Calculated properties

When subsurface interstitial F under the Si/Ti-terminated TiSi(210) surface (axes b < c < a, the most weakly bound atom of an adsorbed layer of 10.3 F atoms/nm² (10 per cell), with the others left on the surface, most stable site up to 2.15 Å deep) is calculated with RPBE on rescaled rev-vdW-DF2 geometries (remark: the same calculation in rev-vdW-DF2 missed its lab check on pure metals; metastable, as a structure with a displaced host atom lies over 1 eV lower; reference state: metastable, as a structure with a displaced host atom lies lower), the ΔE vs. F(ads) is 2.45 eV.
When subsurface interstitial F under the Cu(100) surface (1.7 F atoms/nm², most stable site 2.15 to 4.3 Å deep) is calculated with BEEF-vdW on rescaled rev-vdW-DF2 geometries (remark: the same calculation in rev-vdW-DF2 missed its lab check on pure metals; reference state: has an imaginary mode, so a lower structure may lie near), the ΔE vs. F(ads) is 2.88 eV.
We ran BEEF-vdW on rescaled rev-vdW-DF2 geometries on interstitially dissolved F in the subsurface region of RuAl(110) terminated by Al and Ru (weakest-bound of 4 F_ads per cell (5.3 nm⁻²) taken to its lowest-energy site with depth between 2.15 and 4.3 Å, the rest remaining F_ads) (remark: the same calculation in rev-vdW-DF2 missed its lab check on pure metals; metastable, as a structure with a displaced host atom lies over 1 eV lower) and found that its ΔE vs. F(ads) is 3.93 eV.
We ran rev-vdW-DF2 on subsurface interstitial F under the Sc-terminated ScSi(010) surface (axes c < a < b, the most weakly bound atom of an adsorbed layer of 5.2 F atoms/nm² (3 per cell), with the others left on the surface, most stable site 2.15 to 4.3 Å deep) (remark: this method missed its lab check on pure metals) and found that its ΔE vs. F(ads) is 1.20 eV.